Simulation summary

compound; system; theory; net spin on all the Cd atoms [electrons]; net spin on all the Ga atoms [electrons]; net spin on all the P atoms [electrons]; net spin on all the Zn atoms [electrons]
gallium(III) phosphide; Zn at the Ga position neighboring Cd at the Ga position, net charge -1, electron spin 1/2, roughly Cs local symmetry; r2SCAN on HSE06 geometries; 0.04; 0.05; 0.88; 0.03